Calculated properties

amorphous Si3N4 with 4.3 F and 4.3 NH per nm², etch step (*N)SiF3 + CH3F(g) → *N(CH3) + SiF4(g) (CH3F breaking the last Si-N back bond; once the site has reacted with 2 HF), at the Si that starts bonded to F at 1.57, F at 1.58, F at 1.58 and N at 1.67 Å, whose 1.67 Å bond breaks, 1.16 nm² cell; r²SCAN+rVV10 (remark: one patch of a glass that a learned potential made; one site of one small amorphous model; the surface is metastable, as it has a lower form); highest occupied level of the slab (before the step, relative to vacuum) -6.19 eV; lowest unoccupied level of the slab (before the step, relative to vacuum) -1.97 eV; change in the cell's outward dipole (at the transition state, from the surface before the step) 0.01 e Å; Hirshfeld charge of the reacting N atom (at the transition state) -0.30 e
Ge(110) with a single hydrogen atom chemisorbed on each first-layer germanium atom, etch step (*Ge)(*GeH)GeF2 + HF(g) + HF(g) → (*GeH)GeF3 + *GeH + HF(g) (HF breaking the Ge-Ge back bond, with a second HF as the proton's relay; once the site has reacted with 1 HF), 1.36 nm² surface cell; r²SCAN+rVV10 (remark: its k-points omit Γ, so the gap may be too wide); highest occupied level of the slab (before the step, relative to vacuum) -5.24 eV; lowest unoccupied level of the slab (before the step, relative to vacuum) -3.19 eV; highest occupied level of the slab (after the step, with any gaseous product gone, relative to vacuum) -5.77 eV; lowest unoccupied level of the slab (after the step, with any gaseous product gone, relative to vacuum) -3.71 eV
(101) surface of α-cristobalite SiO2 with 4.9 Q³ silanols per nm², reaction O-W(NtBu)2(NMe2)* + H → O-W(NtBu)2(NMeCH2)* + H2 (hydrogen abstraction by a radical; following O-H* + W(NtBu)2(NMe2)2 → O-W(NtBu)2(NMe2)* + HNMe2; the grafted W is bonded to one O of the surface), 1.63 nm² supercell; r²SCAN+rVV10; highest occupied level of the slab (after the step, with any gaseous product gone, relative to vacuum) -3.91 eV; lowest unoccupied level of the slab (after the step, with any gaseous product gone, relative to vacuum) -2.35 eV; change in the cell's outward dipole (after the step, with any gaseous product gone, from the surface before the step) -0.02 e Å
diamond(111) that is otherwise H-covered, reaction PH2* → PH* + H* (decomposition of an adsorbed fragment; the group's H moves to a surface C atom that is two bonds from its site) at two neighbouring top atoms (C-PH2 and bare C), 0.88 nm² supercell; r²SCAN+rVV10 (remark: its k-points omit Γ, so the gap may be too wide); highest occupied level of the slab (before the step, relative to vacuum) -4.35 eV; lowest unoccupied level of the slab (before the step, relative to vacuum) -2.14 eV
clean a-Al2O3 surface, etch step *Al + *OH + HCl(g) → *Al-Cl + H2O(g) (HCl turning OH into H2O; once the site has reacted with 1 HCl), at a site with one Al that starts bonded to O at 1.78, O at 1.79, O at 1.86, O at 1.89 and O at 1.90 Å, 1.11 nm² cell; r²SCAN+rVV10 (remark: one patch of a glass that a learned potential made); highest occupied level of the slab (before the step, relative to vacuum) -7.49 eV; lowest unoccupied level of the slab (before the step, relative to vacuum) -3.10 eV; change in the cell's outward dipole (at the transition state, from the surface before the step) -0.25 e Å
clean GaAs(110), etch step SOCl2(g) → Cl (on 1 Ga) + SOCl (on 1 As) (SOCl2 breaking its S-Cl bond), 1.35 nm² surface cell; r²SCAN+rVV10 (remark: its k-points omit Γ, so the gap may be too wide); highest occupied level of the slab (before the step, relative to vacuum) -5.54 eV; lowest unoccupied level of the slab (before the step, relative to vacuum) -3.86 eV
amorphous Si2N2O with 1.7 NH2, 3.4 OH and 3.4 NH per nm², etch step (*NH)2(*O)Si(OH) + HF(g) + HF(g) → (*NH)2SiF(OH) + *OH + HF(g) (HF breaking the Si-O back bond, with a second HF as the proton's relay), at the Si that starts bonded to O at 1.62, O at 1.66, N at 1.70 and N at 1.73 Å, whose 1.66 Å bond breaks, 1.18 nm² cell; r²SCAN+rVV10 (remark: its edge-sharing tetrahedra may be unusually reactive; one patch of a glass that a learned potential made; one site of one small amorphous model; the surface is metastable, as it has a lower form); highest occupied level of the slab (after the step, with any gaseous product gone, relative to vacuum) -6.08 eV; lowest unoccupied level of the slab (after the step, with any gaseous product gone, relative to vacuum) -1.61 eV; change in the cell's outward dipole (after the step, with any gaseous product gone, from the surface before the step) -0.33 e Å
AlN(10-10) surface with one NH2 bonded to each topmost Al atom and one H to each topmost N atom, reaction N-AlH2(NMe3)* + NH3 → N-AlH(NH2)(NMe3)* + H2 (co-reactant's ligand exchange; following N-H* + AlH3(NMe3) → N-AlH2(NMe3)* + H2; the grafted Al is bonded to one N and two NH2 of the surface), 0.93 nm² supercell; r²SCAN+rVV10; highest occupied level of the slab (before the step, relative to vacuum) -4.68 eV; lowest unoccupied level of the slab (before the step, relative to vacuum) -0.62 eV
surface-fluorinated bixbyite-type Y2O3(111) with 3.1 F atoms/nm² in bridging positions, etch step *YF + *O + HF(g) + HF(g) → *YF-F + *O-H + HF(g) (HF splitting its H-F bond over YF and O, with a second HF as the proton's relay), at a site with one Y that starts bonded to O at 2.21, O at 2.27, O at 2.30, O at 2.32, O at 2.34 and F at 2.40 Å, 1.94 nm² cell; r²SCAN+rVV10; highest occupied level of the slab (before the step, relative to vacuum) -6.08 eV; lowest unoccupied level of the slab (before the step, relative to vacuum) -1.84 eV; highest occupied level of the slab (after the step, with any gaseous product gone, relative to vacuum) -6.33 eV; lowest unoccupied level of the slab (after the step, with any gaseous product gone, relative to vacuum) -2.05 eV
H-terminated Si0.5Ge0.5(100)-(2×1) with one H per dimer atom, etch step (*Ge)(*Si)(*SiH)GeH + H2O(g) → (*Ge)(*SiH)GeH(OH) + *SiH (H2O breaking the Ge-Si back bond), at the Ge initially bonded to H (1.54 Å), Si (2.40 Å), Si (2.46 Å) and Ge (2.44 Å), breaking its 2.40 Å bond, 1.22 nm² cell; r²SCAN+rVV10 (remark: its k-points omit Γ, so the gap may be too wide; one random arrangement of the alloy); highest occupied level of the slab (before the step, relative to vacuum) -5.06 eV; lowest unoccupied level of the slab (before the step, relative to vacuum) -3.38 eV
otherwise pristine GaP(110) surface, reaction CH3* → CH2* + H* (decomposition of an adsorbed fragment; the group's H moves to a surface P atom that is three or more bonds from its site, and its C atom bonds to a surface Ga atom that is two bonds from its site) at two bonded surface atoms (Ga-CH3 and P-H), 1.25 nm² supercell; r²SCAN+rVV10 (remark: its k-points omit Γ, so the gap may be too wide); highest occupied level of the slab (before the step, relative to vacuum) -5.62 eV; lowest unoccupied level of the slab (before the step, relative to vacuum) -3.71 eV
Si(100)-(2×1), with one H on each dimer atom, reaction Si-H* + BCl3 → Si-Cl* + BHCl2 (ligand's swap with surface hydrogen), 1.18 nm² cell; r²SCAN+rVV10 (remark: its k-points omit Γ, so the gap may be too wide); highest occupied level of the slab (before the step, relative to vacuum) -5.25 eV; lowest unoccupied level of the slab (before the step, relative to vacuum) -3.56 eV; highest occupied level of the slab (after the step, with any gaseous product gone, relative to vacuum) -5.46 eV